Calculated properties

Q: What does HSE06 ΔSCF on r²SCAN+rVV10 geometries give for a surface Hf atom (bonded to 5 O, and to O of the adsorbate; 1.8 Å below the adsorbate-free surface's top heavy atom) beside reacted acetylacetone (enol) (split into C5H7O2 (on Hf) and H (on O)) on bare a-HfO2 (0.84 nm⁻² coverage) (remark: its lab check passed, but had no case like this; one small patch, and a learned potential made the glass; other products may be lower; less sure for a transition metal in a compound)?
A: The ΔE_B(Hf 4f7/2) relative to the substrate line is 0.34 eV.